First-principles data

Compound & Space group & System & Method & Remark & Result \\
\hline
borophosphosilicate glass with three B and two P to 14 Si (modelled as Si28B6P4O75) & - & reaction Si-O + HCl → Si-Cl + H-O of one molecule with one Si-O bond, at one 1.62 Å bond picked for a low transition state, with the attacked Si bonded to 4 O, and the leaving O to 2 Si at an angle of 137° to the bond, with the molecule beside it, before it reacts & r2SCAN+rVV10 & the glass is a bond-switching model & Bader charge of the attacked Si 3.27 e; Bader charge of the leaving O -1.63 e; Bader charge of the molecule's Cl -0.44 e; Bader charge of the transferred H 0.41 e \\
reaction Al(CH3)3* → Al(CH3)2* + CH3* on Al-terminated RuAl(100) precovered with 1.9 dmbd per nm² & - & 1.61 nm² cell, dmbd: 2,3-dimethylbutadiene & optB88-vdW//rev-vdW-DF2 & the same calculation in rev-vdW-DF2 missed its lab check on clean surfaces' barriers; the program warned about an electronic state & reverse activation barrier from the separately adsorbed products 1.20 eV \\
substrate-free HfO$_{2}$ film with a thickness of 8 cation layers, cut parallel to the (101) plane of the polar Pca21 crystal & - & polar axis c, with 5 H2O taken up on each face per 36 Å² cell & r2SCAN+rVV10 & not checked against measurements; some molecules are loosely bound and turn easily; sensitive to the arrangement of H; the k-mesh can miss a band edge & electron affinity (from the bulk band edge, polarization's positive face) -0.42 eV \\
zincblende gallium arsenide & F-43m, no. 216 & Co$_{\mathrm{i}}$, in its lowest form at each charge & DD-r2SCAN & - & relaxation volume (charge +1, Fermi level at the valence band top) 6.9 Å³; relaxation volume (charge +1, Fermi level at the conduction band bottom) 25.1 Å³; slope of the formation energy with tensile biaxial strain in the (001) plane (charge +1, Fermi level at the valence band top) -37 meV/%; slope of the formation energy with tensile strain under uniaxial stress along [110] (charge +1, Fermi level at the valence band top) -18 meV/% \\